* a rearranged form of fluorinated rutile TiO2(110), with terminal F and bridging F, after adsorbing 0.9 HF per nm², 1.15 nm² cell: r2SCAN+rVV10 (remark: from a provisional projection; sensitive to the slab's thickness) bond-averaged F-Ti ICOHP for added F atoms with Ti coordination number 1 -6.46 eV, ICOBI bond index of the F–Ti bonds, averaged over added F with Ti coordination number 1 0.97